DFT results

[DFT-HSE06] monoclinic HfO2, defect pair of an oxygen vacancy and niobium incorporated on the hafnium sublattice (VO–NbHf), charge -1, spin 1, on the O site with 4 Hf at a mean 2.20 Å, about C1 symmetry, nucleus: Hf with 7 O at 2.04 to 2.26 Å, 3.41 Å from the atom with the most spin: spin-up minus spin-down electron count in the atom's Voronoi cell = 0.007 electrons, s-orbital spin population in the atom's PAW sphere = 0.001 electrons, d-orbital spin population in the atom's PAW sphere = 0.006 electrons
[RPBE] near-interface O vacancy in GeO2/Ge(001), 0.6 Å into the amorphous GeO2 from interface 1, total charge 0, reaction: among the atoms of Ge-Ge + NH3, a step that breaks N-H and forms Ge-H (remark: one path at one site in one model; an end point may not be fully relaxed; the path dips below its start; not checked against measurements): reaction energy = 0.18 eV